First-principles data

| Crystal | Symmetry | System | Functional | Result |
|---|---|---|---|---|
| AuPdLaGe$_{2}$ | P4/nmm | - | BLYP | calculated band-gap energy 0.00 eV |
| PdRh$_{4}$ | Immm | (001)-oriented surface, 20.2 Å thick film | r2SCAN+D3(BJ) | D(E) averaged from about 0.2 eV below to about 0.2 eV above E$_{F}$ 1.633 states/eV per atom |